{"formula": "HfPtSe4", "sg": "P-3m1", "case": "Br substituting for Se (next to 3 Pt), 1 in 16", "xc": "rev-vdW-DF2", "remark": "doubtful", "density of electronic states g(E) within roughly 0.4 eV on either side of the Fermi level [states/eV per atom]": 0.227}
{"formula": "Si3C2Ge", "sg": "I-4m2", "case": "As substituting for Ge, 1 in 5", "xc": "PBEsol+D3(BJ)", "density of electronic states g(E) within roughly 0.4 eV on either side of the Fermi level [states/eV per atom]": 0.150}
{"formula": "triclinic B4N2AsP", "sg": "No. 1", "xc": "DFT (LDA)", "density of electronic states g(E) within roughly 0.4 eV on either side of the Fermi level [states/eV per atom]": 0.137}
{"formula": "monoclinic NiCo3Si8", "sg": "No. 12", "case": "v_Co^{0} defect (site 2 of 2), 36-atom simulation cell", "xc": "DFT-r2SCAN", "density of electronic states g(E) within roughly 0.4 eV on either side of the Fermi level [states/eV per atom]": 0.230}
{"formula": "orthorhombic TiGeSi", "sg": "No. 22", "case": "Ga_Ge defect, sublattice concentration 1/12", "xc": "DFT-PBE", "density of electronic states g(E) within roughly 0.4 eV on either side of the Fermi level [states/eV per atom]": 0.399}
{"formula": "CaF2-type cobalt disilicide", "case": "Co_Si^{0} defect, 48-atom simulation cell", "xc": "DFT-r2SCAN", "density of electronic states g(E) within roughly 0.4 eV on either side of the Fermi level [states/eV per atom]": 0.370, "spin polarization near the Fermi level [%]": -1.80, "total spin magnetic moment of the cell [μ_B]": 2.548, "largest single-site spin moment (m_max) [μ_B]": 1.819}
{"formula": "monoclinic NbVO4", "sg": "No. 14", "case": "Va_O^{0} defect (next to 2 Nb and 1 V), 36-atom simulation cell", "xc": "WC", "density of electronic states g(E) within roughly 0.4 eV on either side of the Fermi level [states/eV per atom]": 0.439, "spin polarization near the Fermi level [%]": 56.79, "total spin magnetic moment of the cell [μ_B]": 12.48, "largest single-site spin moment (m_max) [μ_B]": 1.774}
{"formula": "monoclinic PtHfSe3Te", "sg": "No. 6", "xc": "rev-vdW-DF2", "density of electronic states g(E) within roughly 0.4 eV on either side of the Fermi level [states/eV per atom]": 0.247}
{"formula": "trigonal ordered W0.5Mo0.5Al5", "sg": "No. 149", "case": "Ga_Al defect (site 3 of 5), sublattice concentration 1/30", "xc": "DFT-PBE", "density of electronic states g(E) within roughly 0.4 eV on either side of the Fermi level [states/eV per atom]": 0.193}
{"formula": "monoclinic NiCo3Hf6Si6", "sg": "No. 8", "xc": "r2SCAN+rVV10", "density of electronic states g(E) within roughly 0.4 eV on either side of the Fermi level [states/eV per atom]": 0.619, "ΔE_mix vs. Cmcm Hf3Co2Si3 and Cmcm Hf3Ni2Si3 [meV per atom]": 1.933}
{"formula": "monoclinic Al6MoTi", "sg": "No. 12", "case": "v_Al^{0} defect (next to 8 Al, 2 Mo and 2 Ti), 24-atom simulation cell", "xc": "rev-vdW-DF2", "density of electronic states g(E) within roughly 0.4 eV on either side of the Fermi level [states/eV per atom]": 0.408}
{"formula": "trigonal SnTiTe4", "sg": "No. 156", "xc": "PBE+D3(BJ)", "density of electronic states g(E) within roughly 0.4 eV on either side of the Fermi level [states/eV per atom]": 0.607}
{"formula": "triclinic Ge5C", "sg": "No. 2", "case": "v_Ge^{0} defect (site 2 of 5), 24-atom simulation cell", "xc": "DFT-PBE", "density of electronic states g(E) within roughly 0.4 eV on either side of the Fermi level [states/eV per atom]": 0.230}
{"formula": "trigonal VTiHfN3", "sg": "No. 156", "xc": "DFT (LDA)", "density of electronic states g(E) within roughly 0.4 eV on either side of the Fermi level [states/eV per atom]": 0.532}
{"formula": "monoclinic ordered Ge0.5Si2Sn0.5C2", "sg": "No. 8", "case": "In_Si defect (site 1 of 4), sublattice concentration 1/12", "xc": "optB86b-vdW", "remark": "doubtful", "density of electronic states g(E) within roughly 0.4 eV on either side of the Fermi level [states/eV per atom]": 0.049}
{"formula": "monoclinic ordered WAsI0.5Br0.5", "sg": "No. 6", "xc": "rev-vdW-DF2", "density of electronic states g(E) within roughly 0.4 eV on either side of the Fermi level [states/eV per atom]": 0.514, "ΔE_mix vs. Pm WAsI and Pm WAsBr [meV per atom]": 13.93}
{"formula": "hexagonal Ni2As", "sg": "No. 189", "xc": "DFT-r2SCAN", "density of electronic states g(E) within roughly 0.4 eV on either side of the Fermi level [states/eV per atom]": 0.549}
{"formula": "CoPd2NiGe4", "sg": "Pm", "case": "Ga substituting for Ge (site 1 of 4), 6.25% Ga", "xc": "DFT-PBEsol", "density of electronic states g(E) within roughly 0.4 eV on either side of the Fermi level [states/eV per atom]": 0.332}
{"formula": "orthorhombic Al2GaLa2As", "sg": "No. 44", "xc": "PW91", "density of electronic states g(E) within roughly 0.4 eV on either side of the Fermi level [states/eV per atom]": 0.347}
{"formula": "rhombohedral ruthenium monoaluminide (RuAl)", "sg": "No. 166", "xc": "DFT-PBE", "density of electronic states g(E) within roughly 0.4 eV on either side of the Fermi level [states/eV per atom]": 0.733}
{"formula": "tetragonal Cu3LaBa2O6", "sg": "No. 123", "xc": "LAK", "remark": "doubtful", "density of electronic states g(E) within roughly 0.4 eV on either side of the Fermi level [states/eV per atom]": 0.234}
{"formula": "tetragonal Hf2MgCaP4", "sg": "No. 123", "case": "In_Mg defect, sublattice concentration 1/8", "xc": "DFT-PBE", "density of electronic states g(E) within roughly 0.4 eV on either side of the Fermi level [states/eV per atom]": 0.246}
{"formula": "tetragonal FeLiP", "sg": "No. 129", "case": "Mn_Fe defect, sublattice concentration 1/8", "xc": "SCAN", "remark": "doubtful", "density of electronic states g(E) within roughly 0.4 eV on either side of the Fermi level [states/eV per atom]": 0.379, "spin polarization near the Fermi level [%]": -0.30, "total spin magnetic moment of the cell [μ_B]": 2.99, "largest single-site spin moment (m_max) [μ_B]": 2.122}
{"formula": "monoclinic W3Hf3C5", "sg": "No. 8", "xc": "DFT-PBE", "density of electronic states g(E) within roughly 0.4 eV on either side of the Fermi level [states/eV per atom]": 0.354}